Computed values

[rev-vdW-DF2] bare Rh(111), ordered monolayer of the carboxylic acid C11H5F17O2 (R-COOH → RCOO* + ½ H2, R = 1H,1H,2H,2H-perfluorodecyl), 2.68 molecules per nm², 1 per cell (remark: not checked against measurements): ΔE_rxn per molecule (vs uncoated surface + gas, negative if favourable) = -1.56 eV, area-normalised energy of reaction between the uncoated substrate and the vapour (negative when exothermic) = -4.2 eV/nm², work function Φ of the uncoated substrate = 5.45 eV
[r²SCAN+rVV10 on rev-vdW-DF2 geometries] clean Cu(100), ordered monolayer of the alcohol C10H5F17O (R-OH → RO* + ½ H2, R = 1H,1H,2H,2H-perfluorodecyl), 2.63 molecules/nm², 1 per cell (remark: not checked against measurements): ΔE_rxn per molecule (vs uncoated surface + gas, negative if favourable) = -1.47 eV, work function Φ of the uncoated substrate = 4.66 eV
[BEEF-vdW on rev-vdW-DF2 geometries] clean Al(111), ordered monolayer of the phosphonic acid C6H2F5O3P (R-PO(OH)2 → RPO3H* + ½ H2, R = pentafluorophenyl), 2.9 molecules/nm², 1 per cell (remark: not checked against measurements; a thicker slab binds a little more weakly): ΔE_rxn per molecule (vs uncoated surface + gas, negative if favourable) = -2.52 eV
[BEEF-vdW on rev-vdW-DF2 geometries] Si(110) with every atop Si site capped by one H atom, ordered monolayer of the alkene C10H20 (Si-H* + R-CH=CH2 → Si-CH2CH2R*, R = octyl), 4.79 molecules/nm², 2 per cell (remark: not checked against measurements): ΔE_rxn per molecule (vs uncoated surface + gas, negative if favourable) = -1.57 eV
[r²SCAN+rVV10 on rev-vdW-DF2 geometries] bare AlN(10-10), ordered monolayer of the thiol C2H6S (R-SH → RS* + H*, R = ethyl, H* on a surface anion), 3.24 molecules per nm², 1 per cell (remark: not checked against measurements): ΔE_rxn per molecule (vs uncoated surface + gas, negative if favourable) = -3.31 eV